DFT results

Q: What does PBEsol give for orthorhombic SnNa₂I₄ (Cmmm, #65)?
A: The atomic volume is 37 Å³/atom.

Task: estimate the PBEsol result for cubic GaMn₂Mo (Fm3̄m, #225).
Answer: atomic volume 12 Å³/atom

Q: What does PET-OMAD-S (machine-learned potential) give for Mg2Cd4Se3S2Te (Cm)?
A: The atomic volume is 27 Å³/atom.

Q: What does MACE-MPA-0 (machine-learned potential) give for AlNi6Cu (P4/mmm)?
A: The atomic volume is 11 Å³/atom.

Q: What does PBEsol give for Au2Zn2In (P4/mbm)?
A: The atomic volume is 18 Å³/atom.

Task: estimate the r²SCAN result for Ba2HgSbBi (Cmc21).
Answer: atomic volume 39 Å³/atom

Task: estimate the PBEsol result for tetragonal Pd₄TaMg₃ (P4/mmm, #123).
Answer: atomic volume 16 Å³/atom

Task: estimate the PBEsol result for MgZn2Hg2Se2Te3 (P1).
Answer: atomic volume 29 Å³/atom